DFT results

Formula & Symmetry & System & Theory & Result \\
\hline
Mg$_2$Zn$_2$S$_3$Te & Amm2, no. 38 & at 4 GPa & HSE & longest distance from S to its first shell of neighbours 2.461 Å; change in volume -6.003 % \\
IrCu & R-3m, no. 166 & - & MACE-MPA-0 (machine-learned potential) & energy of formation 0.09 eV/atom \\
LaLuP$_2$ & P4/mmm, no. 123 & - & PET-MAD-S 1.6 (machine-learned potential) & volume 24.4 Å³/atom \\
Hg3WN4 & I-42m & - & r²SCAN & density 10.80 g/cm³; mean distance to the nearest neighbour 2.043 Å; lattice constant a 5.093 Å; lattice constant c 9.981 Å; mean distance from the Hg site to its 4 nearest neighbours 2.312 Å \\
CrCo$_3$ & Pm-3m, no. 221 & - & LDA & lowest optical phonon at the zone centre (negative if imaginary) 186.2 cm⁻¹ \\
BaSrZnGa & R3m, no. 160 & - & GGA-PBEsol & phonon-limited resistivity at 300 K 150.6 μΩ cm \\
BiSb3S4Te2 & Cm & - & rVV10 & mean distance from Bi to its 6 nearest neighbours 2.893 Å; mean distance from Sb to its 6 nearest neighbours 2.953 Å \\
Nb$_5$In & P4/mmm, no. 123 & - & GGA-PBEsol & resistivity times mean free path, ρλ (in the basal plane) 9.296 10⁻¹⁶ Ω m²; resistivity times mean free path, ρλ (along c) 15.95 10⁻¹⁶ Ω m²; Poisson's ratio (Hill average) 0.359; longitudinal speed of sound in a polycrystal 5.145 km/s; transverse speed of sound in a polycrystal 2.410 km/s; elastic Debye temperature 307.7 K \\